{"compound": "Ge(100)-(2×1), with one H on each dimer atom", "system": "etch step (*Ge)2(*GeH)GeF + HF(g) + NH3(g) → (*Ge)2GeF2 + *GeH2 + NH3(g) (HF breaking the Ge-Ge dimer bond, with NH3 as the proton's relay), 1.28 nm² cell", "method": "HSE06-D3(BJ)//r2SCAN+rVV10 with a ωB97M-V cluster correction", "remark": "r2SCAN+rVV10 missed its lab check on barriers", "E_a (from the adsorbed state) [eV]": 0.75, "transition-state energy relative to the separated reactants [eV]": -0.22, "backward barrier from the surface-bound products [eV]": 0.70, "maximum energy increase from any state to any later state along the reaction path, counting desorption [eV]": 0.83}
{"compound": "clean β-Si3N4(0001)", "system": "etch step *NH2 + *NH → *N + NH3(g) (NH3 forming from NH2 and a neighbouring NH; once the site has reacted with 3 HCl), 1.50 nm² surface cell", "method": "HSE06-D3(BJ)//r2SCAN+rVV10", "remark": "not checked against measurements; the initial surface may have a lower form; the surface is metastable, as it has a lower form", "energy barrier [eV]": 1.06, "backward barrier from the adsorbed product state [eV]": 1.49, "highest overall barrier between any state and a later state, with the desorption step counted [eV]": 2.22}
{"compound": "otherwise H-covered Si(001)-2×1", "system": "reaction H2O(g) → OH* + H* (dissociative adsorption) at the two atoms of one dimer (bare Si and bare Si), 2.36 nm² cell", "method": "HSE06-D3(BJ)//r2SCAN+rVV10 with a CCSD(T) cluster correction", "remark": "r2SCAN+rVV10 missed its lab check on barriers", "E_a from the adsorbed state [eV]": 0.36, "transition-state energy relative to the separated reactants [eV]": -0.31, "backward reaction barrier [eV]": 2.40}
{"compound": "non-crystalline SiO2 with 4.1 surface OH per nm²", "system": "reaction O-SiPh(OMe)2* + H2O → O-SiPh(OH)(OMe)* + MeOH (co-reactant's ligand exchange; following O-H* + SiPh(OMe)3 → O-SiPh(OMe)2* + MeOH; the grafted Si is bonded to one O of the surface), 1.45 nm² surface cell", "method": "r2SCAN+rVV10", "remark": "this method missed its lab check on barriers; a higher saddle may lie on the way; one patch of a glass that a learned potential made", "E_a from the adsorbed state [eV]": 1.13, "transition-state energy relative to the separated reactants [eV]": 0.49, "backward barrier from the adsorbed products [eV]": 0.68}
{"compound": "amorphous Hf2Si2O5N2 network", "system": "reaction Hf-N + H2O → Hf-OH + H-N of one molecule with one Hf-N bond, at the bond site of the lowest-energy saddle point identified", "method": "r2SCAN on r2SCAN+rVV10 geometries", "remark": "barely checked against measurements; a learned potential made the glass; probably about 0.2 eV too low, to judge by coupled cluster on molecules; the search is unsure in glasses with a metal; the attacked bond doesn't fully break; includes the molecule's move from another atom, where it may react more easily", "transition-state energy above the molecule's lowest state beside the bond [eV]": 0.15}
{"compound": "otherwise clean Si(001)-2×1, with its top layer of Ge", "system": "reaction GeH2* → GeH* + H* (decomposition of an adsorbed fragment; the group's H moves to a surface Ge atom that is bonded to its site) bridging neighbouring atoms of two dimers in one row (Ge and Ge), 2.36 nm² cell", "method": "HSE06-D3(BJ)//r2SCAN+rVV10", "remark": "r2SCAN+rVV10 missed its lab check on barriers; a lower path may exist; the reference surface relaxed to a lower form", "activation energy E_a [eV]": 1.17, "backward reaction barrier [eV]": 1.14}
{"compound": "clean a-HfO2", "system": "etch step *HfBr + HBr(g) → *HfBr-Br + H (on 1 O) (HBr splitting its H-Br bond; once the site has reacted with 1 HBr), 1.19 nm² surface cell", "method": "rev-vdW-DF2//r2SCAN+rVV10", "remark": "not checked against measurements; a barrierless path may exist; a lower path may exist; one patch of a glass that a learned potential made", "E_a from the adsorbed state [eV]": 0.77, "transition-state energy relative to the separated reactants [eV]": 0.16}
{"compound": "bare Mo(110)", "system": "reaction Mo(NtBu)2(NMe2)2 → C12H29MoN4* + H* (by C-H scission; Mo(NtBu)2(NMe2)2 = bis(tert-butylimido)bis(dimethylamido)molybdenum), 1.54 nm² cell", "method": "RPBE//r2SCAN+rVV10", "remark": "r2SCAN+rVV10 missed its lab check on barriers; a lower path may exist", "activation barrier relative to the adsorbed state [eV]": 0.80, "transition-state energy relative to the separated reactants [eV]": 0.40}